Computed values

trigonal WMoS2Se2 (No. 156), +1% biaxial strain in the (0001) plane | PBE+D3(BJ) (remark: doubtful: the k-points may have missed a band edge, or a crossing of bands) | electron effective mass 0.56 electron masses
Ge3Si7 (Cm), +2% biaxial strain in the (100) plane | PBE | lattice constant a 13.04 Å | lattice constant b 4.007 Å | lattice constant c 9.815 Å | density 3.116 g/cm³ | mean distance to the nearest neighbour 2.404 Å | shortest distance from Ge to its first shell of neighbours 2.436 Å
Cd2Zn2SSe3 (Pm) | SevenNet-l3i5 (machine-learned potential) | lowest optical phonon at the zone centre (negative if imaginary) 32.66 cm⁻¹
W2S3Se (P-3m1), P-3m1 order with 5% unlike pairs | LDA (remark: doubtful: it includes the strain energy of another functional's geometry) | energy relative to the P3m1 order 1.055 meV/atom
C14 TiZn2 (No. 194), +3% biaxial strain in the (0001) plane, other dimensions held | PET-OMat-S (machine-learned potential) | energy relative to the unstrained cell 18.30 meV/atom | mean in-plane stress, positive in tension 5.994 GPa
trigonal InAlAsSb (No. 156) | PBE | bulk modulus 49 GPa
monoclinic CaCrGeO5 (No. 15) | PBE+U | volume 12 Å³ per atom
Cs2Zn3N2Se (P6/mmm), at 3 GPa | PET-OMAD-S+D3(BJ) (machine-learned potential) | volume 25 Å³ per atom
hexagonal AuAg2In (No. 187) | MACE-MPA-0 (machine-learned potential) (remark: without LO-TO splitting) | highest zone-center phonon 143 cm⁻¹
Ba3LaPb2 (Immm) | RPBE (remark: doubtful: it includes the strain energy of another functional's geometry) | formation energy -0.4 eV per atom
hexagonal WMo3S8 (No. 187), -0.75% uniaxial strain along [11-20] | PET-OMat-S+D3(BJ) (machine-learned potential) | energy relative to the unstrained cell 0.716 meV/atom | uniaxial stress, positive in tension -1.676 GPa
tetragonal GaInAl2N4 (No. 123), at 4 GPa | GLLB-SC (remark: doubtful) | hole mass (harmonic mean over directions) 0.521 m_e
K5RbS6 (Amm2), -1.5% biaxial strain in the (100) plane | LDA | computed band gap 1.2 eV
trigonal Ga3SbAs2 (No. 156) | AM05 | volume 25 Å³ per atom
trigonal Sn3Si5 (No. 156), on the lattice of Ge3Si5 | PBEsol | mean distance to the nearest neighbour 2.333 Å | mean distance from the Sn site to its 4 nearest neighbours 2.530 Å
monoclinic MgZnO2 (No. 12), -3.6% uniaxial strain along [100] | LDA | electron effective mass 0.28 electron masses
trigonal WReS2Se2 (No. 156) | PET-OMat-S (machine-learned potential) (remark: doubtful: it includes the strain energy of another functional's geometry) | formation energy -0.4 eV per atom
monoclinic Co4B3 (No. 15), +3% uniaxial strain along [010] | PBEsol | magnetic moment 0.1 μB per atom
monoclinic PtNi3GeSi3 (No. 6), +1.5% uniaxial strain along [100] | PBEsol | density of states within about 0.2 eV of the Fermi level 0.289 states/eV per atom | uniaxial stress, positive in tension 3.077 GPa
monoclinic Co2GeSi (No. 4), +1.2% uniaxial strain along [001] | r²SCAN (remark: without LO-TO splitting) | highest zone-center phonon 420 cm⁻¹
TiTaNbC3 (Pm), +3% shear strain between [001] and [100] | WC | density of states within about 0.4 eV of the Fermi level 0.328 states/eV per atom
rock salt germanium monosulfide | PBE | formation energy -0.2 eV per atom; vs observed: GeS (orthorhombic, Pnma): formation enthalpy = -69 kJ/mol
tetragonal TaWCr2N2 (No. 99) | PET-OMat-S (machine-learned potential) | formation energy -0.5 eV per atom
tungsten disulfide, freestanding sheet, +1.5% uniaxial strain along a shortest lattice vector | PBE | energy relative to the unstrained cell 2.574 meV/atom | uniaxial stress, positive in tension 1.936 N/m